Simulation summary

## La2Rh3InGe4 (space group P-4m2)
r2SCAN meta-GGA results
states at the Fermi level: 0.51 per eV per atom

## monoclinic IrLa4PTe2 (space group P2/m)
r2SCAN+rVV10 results
states at the Fermi level: 0.74 per eV per atom

## tetragonal AgGa5Rh4 (space group P4/mmm)
r2SCAN meta-GGA results
states at the Fermi level: 0.33 per eV per atom

## K3Cd16 (space group P4/nnc)
r2SCAN meta-GGA results
states at the Fermi level: 0.36 per eV per atom

## FeZnSb6 (space group C2/m)
r2SCAN+rVV10 results
states at the Fermi level: 0.48 per eV per atom

## orthorhombic In13Mg11 (space group Cmmm)
r2SCAN meta-GGA results
states at the Fermi level: 0.36 per eV per atom

## Cs2Pa2PuTe6 (space group C2/m)
r2SCAN+rVV10 results
states at the Fermi level: 0.53 per eV per atom

## MgCuAu2 (space group Fm-3m)
r2SCAN meta-GGA results
states at the Fermi level: 0.27 per eV per atom

## tetragonal Cu2Pd6Pt (space group P4_2/mnm)
r2SCAN meta-GGA results
states at the Fermi level: 0.97 per eV per atom

## orthorhombic Cu5Pt5Y2 (space group Pmmm)
r2SCAN meta-GGA results
states at the Fermi level: 0.39 per eV per atom

## hexagonal GaHfN2Ta2 (space group P6_3/mmc)
r2SCAN meta-GGA results
states at the Fermi level: 0.40 per eV per atom

## tetragonal Al5CrHf (space group P4/mmm)
r2SCAN meta-GGA results
states at the Fermi level: 0.37 per eV per atom

## SrPdCuSbAs (space group P4/nmm)
r2SCAN meta-GGA results
states at the Fermi level: 0.28 per eV per atom

## Ag7S2F2 (space group C2/m)
r2SCAN meta-GGA results
states at the Fermi level: 0.088 per eV per atom

## SrMg2Ag2 (space group I4/mmm)
r2SCAN meta-GGA results
states at the Fermi level: 0.55 per eV per atom

## orthorhombic CoPY2 (space group Amm2)
r2SCAN meta-GGA results
states at the Fermi level: 0.50 per eV per atom

## tetragonal FeHf10Sb5 (space group I422)
r2SCAN meta-GGA results
states at the Fermi level: 0.63 per eV per atom

## cubic Ba2InO6Pd (space group Fm-3m)
r2SCAN meta-GGA results
states at the Fermi level: 0.60 per eV per atom

## monoclinic FeHf3Si3 (space group C2/m)
r2SCAN meta-GGA results
states at the Fermi level: 0.41 per eV per atom

## triclinic S6TaV2 (space group P-1)
r2SCAN+rVV10 results
states at the Fermi level: 0.14 per eV per atom

## NaTi5Se8 (space group C2/m)
r2SCAN meta-GGA results
states at the Fermi level: 0.32 per eV per atom

## tetragonal AlMn5Ti4 (space group P4/mmm)
r2SCAN meta-GGA results
states at the Fermi level: 0.80 per eV per atom

## tetragonal Al4RhSc5 (space group P4/mmm)
r2SCAN meta-GGA results
states at the Fermi level: 0.43 per eV per atom

## La12Co7Al (space group R-3)
r2SCAN meta-GGA results
states at the Fermi level: 0.81 per eV per atom

## monoclinic AgAl2Zn (space group P2/m)
r2SCAN meta-GGA results
states at the Fermi level: 0.29 per eV per atom

## orthorhombic B2FeRh3Ru2Ti2 (space group Pbam)
r2SCAN meta-GGA results
states at the Fermi level: 0.29 per eV per atom

## tetragonal Pd2Si2Tm (space group I4/mmm)
r2SCAN meta-GGA results
states at the Fermi level: 0.42 per eV per atom

## orthorhombic Co6TiW (space group Cmmm)
r2SCAN meta-GGA results
states at the Fermi level: 0.52 per eV per atom

## triclinic CoPtSc3 (space group P-1)
r2SCAN meta-GGA results
states at the Fermi level: 0.64 per eV per atom

## orthorhombic NpPo4Tb (space group Imm2)
r2SCAN+rVV10 results
states at the Fermi level: 0.37 per eV per atom

## hexagonal Al3Ge2Mg3Rh (space group P-62m)
r2SCAN meta-GGA results
states at the Fermi level: 0.42 per eV per atom

## tetragonal HfIn5Y4 (space group P4/mmm)
r2SCAN meta-GGA results
states at the Fermi level: 0.44 per eV per atom